DFT results

Formula & Space group & Case & Theory & Remark & Formation energy [eV/atom] \\
\hline
InAl$_{3}$N$_{3}$As & R3m, no. 160 & - & SCAN & doubtful: it includes the strain energy of another functional's geometry & -0.69 \\
AgAlTe$_{2}$ & Pmn2$_{1}$, no. 31 & - & MS1 & - & -0.33 \\
ordered In$_{0.5}$Al$_{0.25}$Ga$_{0.25}$Te & I$\bar{4}$2m, no. 121 & - & r2SCAN & - & -0.41 \\
ordered WS$_{1.5}$Te$_{0.25}$Se$_{0.25}$ & Cm, no. 8 & - & RPA@r²SCAN & - & -0.80 \\
InGa5P3As3 & P3m1 & - & PET-MAD-S 1.6 (machine-learned potential) & - & -0.42 \\
Ti$_{3}$NbCu$_{2}$ & P4/mmm, no. 123 & - & PBEsol & - & -0.02 \\
CsRbOsO$_{4}$ & I$\bar{4}$, no. 82 & - & LDA & doubtful: it includes the strain energy of another functional's geometry & -1.54 \\
Sr$_{5}$Ca$_{3}$N$_{4}$Se & Cm, no. 8 & - & HSE06 & - & -0.78 \\
MoNi & P4/nmm & - & HSE06 & - & 0.21 \\
Ta$_{4}$NbVC$_{3}$ & P3m1, no. 156 & - & PBEsol & - & -0.60 \\
LiLa$_{2}$AgO$_{2}$Se$_{2}$ & P$\bar{4}$m2, no. 115 & - & r2SCAN & - & -2.46 \\
TaAu & P4/mmm & 3 + 3 superlattice & PBEsol & - & -0.12 \\
ScGe2SbSe2S3 & Cm & - & HSE06 & - & -0.68 \\
ordered Cd$_{0.5}$Zn$_{0.5}$S$_{0.75}$Se$_{0.25}$ & Amm2, no. 38 & - & mBEEF & - & -0.77 \\
Zn2SnTe4 & I-4 & - & r2SCAN & - & -0.39 \\
Ga2AlAsTe3 & Cm & - & HSE06 & - & -0.46 \\
GaAl3As3Sb & R3m & - & r2SCAN & - & -0.47 \\
SnCd$_{3}$SSe$_{3}$ & R3m, no. 160 & - & r2SCAN & - & -0.60 \\
Y$_{3}$ScC$_{2}$ & R$\bar{3}$m, no. 166 & - & PET-MAD-S 1.6 (machine-learned potential) & - & -0.48 \\
La2AsSe & P4/mmm & - & AM05 & - & -1.84 \\
L12 PtPd$_{3}$ & Pm$\bar{3}$m, no. 221 & - & PET-OMAD-S (machine-learned potential) & - & -0.03 \\
ordered AuMg$_{0.5}$Zn$_{0.5}$As & P$\bar{4}$m2, no. 115 & - & HSE06 & - & -0.16 \\
Na$_{2}$PbSe$_{2}$O$_{8}$ & R$\bar{3}$m, no. 166 & - & PBEsol & - & -1.19 \\
Cs2MgI4 & I4/mmm & - & PET-OMAD-S (machine-learned potential) & - & -1.48 \\